Computed values

When MoFeNi6 in P-6m2 is calculated with r2SCAN, the enthalpy of formation is -0.02 eV atom⁻¹.
We ran PBE on OsGaAl2 in P42/mnm (treated as non-magnetic) and found that its enthalpy of formation is -0.38 eV atom⁻¹.
When Li5Mn2BiP2 in I4/mmm is calculated with r2SCAN, the enthalpy of formation is -0.68 eV atom⁻¹.
When NaMnO3 in R-3 is calculated with r²SCAN+U, the enthalpy of formation is -1.59 eV atom⁻¹.
When B3O4F in P21/c is calculated with r2SCAN, the enthalpy of formation is -2.58 eV atom⁻¹.
We ran PBE on EuAu2In in Fm-3m and found that its enthalpy of formation is -0.62 eV atom⁻¹.
When BaGdMoO4 in Cmcm is calculated with r2SCAN, the enthalpy of formation is -2.86 eV atom⁻¹.
We ran r²SCAN+rVV10 on ClF5 in I4 and found that its enthalpy of formation is -0.72 eV atom⁻¹.
We ran r2SCAN on TiNiCuIn in F-43m and found that its enthalpy of formation is -0.28 eV atom⁻¹.
When Ag2CuAsS4 in Pmn21 is calculated with r2SCAN, the enthalpy of formation is -0.18 eV atom⁻¹.
We ran r2SCAN on rhodium tetrafluoride (RhF4) in Fdd2 and found that its enthalpy of formation is -1.65 eV atom⁻¹.
When Ca2Rh3Ga in R-3m is calculated with r2SCAN, the enthalpy of formation is -0.64 eV atom⁻¹.